DFT results

Al2O3 on In0.5Ga0.5As(001) (cation-term.), Ga dangling bond (backed by two As and one O) with Si in place of the Ga (charge +2; 0.9 Å into the In0.5Ga0.5As from the interface; nearest its centre are Si at 0.0 Å, O at 1.6 Å and As at 2.3 Å) in a stack | PBEsol on HSE06 geometries (remark: atoms' shifts narrowly missed their lab check; one small model of the interface; the alloy is an ordered stand-in; includes a wider rearrangement of the stack; the defect has rebonded away from its first site) | initial-state contribution to the defect-induced O 1s binding-energy shift of an atom 1.6 Å from the defect's center 1.00 eV | initial-state contribution to the defect-induced As 3d binding-energy shift of an atom 2.3 Å from the defect's center 0.55 eV | initial-state contribution to the defect-induced As 3d binding-energy shift of an atom 2.4 Å from the defect's center 0.90 eV | initial-state contribution to the defect-induced Al 2p binding-energy shift of an atom 3.4 Å from the defect's center 0.64 eV | initial-state contribution to the defect-induced Ga 2p binding-energy shift of an atom 3.5 Å from the defect's center 0.46 eV | initial-state contribution to the defect-induced In 3d binding-energy shift of an atom 3.8 Å from the defect's center 0.56 eV
InAlP2 (space group P-4m2, No. 115), I on the P site (IP) | HSE06 | nearest-neighbour I–Al distance, charge state +2 2.80 Å | I dopant offset from the lattice site at q = +2 0.02 Å | nearest-neighbour I–Al distance, charge state 0 2.78 Å | I dopant offset from the lattice site at q = 0 0.25 Å
Al(Me-amd)(CH3)2 adsorbed on Al/Cu-terminated η2-CuAl(001) (axes b < c < a), Me-amd: N,N'-dimethylacetamidinate | r2SCAN+rVV10//rev-vdW-DF2 (remark: the same calculation in rev-vdW-DF2 missed its lab check) | adsorption energy E_ads (negative = bound) -1.99 eV | formation energy ΔE_f with respect to solid aluminum and gaseous CH4, NH3 and H2 3.27 eV
α-cristobalite SiO2(101) with 4.9 single silanols per nm², band of the antisymmetric deformation of CH3 bonded to Si (6 modes per cell) at the reacting site before the step O-SiMe3* + SiCl4 → O-SiCl3* + SiMe3Cl (earlier: SiMe3(NMe2) binds at O-H and loses NMe2 as HNMe2), 1.6 nm² cell | rev-vdW-DF2 (remark: not checked against measurements) | infrared intensity per cell for polarization perpendicular to the surface 9.1 km/mol